Simulation summary

Compound & Symmetry & Case & Theory & Remark & Axial ⁹¹Zr hyperfine coupling b (A∥ = a + 2b) [MHz] \\
\hline
ZrHfO$_{4}$ & Pc & Ti$_\text{Hf}$–F$_\text{O}$ complex, polar orthorhombic phase, Hf and Zr in alternate (001) planes, charge -1, spin 1, on the O site with 2 Hf and 1 Zr at a mean 2.11 Å, about C1 symmetry, nucleus: Zr with 7 O at 2.05 to 2.26 Å, 3.89 Å from the atom with the most spin & r²SCAN on HSE06 geometries & hardly checked against measurements for such a metal; the isotropic part lacks core polarization; in a test radical the isotropic part was over 25% off the all-electron value & -0.26 \\